{"compound": "chalcopyrite BeSnP2", "system": "Pr_Sn defect, optimal growth conditions for forming the defect", "method": "r2SCAN with HSE06 band edges", "remark": "further charges may be stable", "formation energy in the 0 charge state with the Fermi level at the valence band maximum [eV]": 2.93, "formation energy in the -1 charge state with the Fermi level at the valence band maximum [eV]": 3.23}
{"compound": "Sr2ZnN2", "space_group": "I4/mmm, no. 139", "system": "(001) surface, Sr termination above N, from the bulk band edges", "method": "r2SCAN", "remark": "The ionisation energy lies outside the usual range, so it may be wrong", "ionization energy [eV]": 1.7}
{"compound": "TaBO4", "space_group": "I4_1/amd, no. 141", "system": "neutral V_Ta defect, Ta-rich limit", "method": "r2SCAN", "energy of formation [eV]": 18.7}
{"compound": "Ba3W2O9", "space_group": "R-3c, no. 167", "system": "V_O defect, Wyckoff position 18e (0.85, 0, 0.25), at the chemical potential limit most favorable to the defect", "method": "r2SCAN with HSE06 band edges", "remark": "further charges may be stable", "formation energy in the +2 charge state with the Fermi level at the valence band maximum [eV]": -4.93, "formation energy in the +1 charge state with the Fermi level at the valence band maximum [eV]": -2.07, "formation energy in the 0 charge state with the Fermi level at the valence band maximum [eV]": 0.90}
{"compound": "Mg2InSbN4", "space_group": "Pmn2_1, no. 31", "system": "O_N defect, 2a (0, 0.68, 0.63)", "method": "HSE06", "donor level (+/0) above E_v [eV]": 2.21, "donor level (+/0) below E_c [eV]": 0.03}
{"compound": "BaSbO(BO3)", "space_group": "Pnma, no. 62", "system": "Te_Sb defect", "method": "r2SCAN with HSE06 band edges", "luminescence band width at 300 K for capture of an electron by the defect with charge 0 [eV]": 0.71}
{"compound": "EuMgH4", "space_group": "Cmc2_1, no. 36", "system": "neutral V_Eu defect, Eu-rich limit", "method": "r2SCAN", "formation energy before relaxation [eV]": 3.93, "change in net magnetic moment [Bohr magnetons]": -9}
{"compound": "Cu2MoO4", "space_group": "Fddd, no. 70", "system": "(111) surface, a half layer of Cu termination above CuO3, from the bulk band edges", "method": "HSE06", "ionization energy [eV]": 6.0}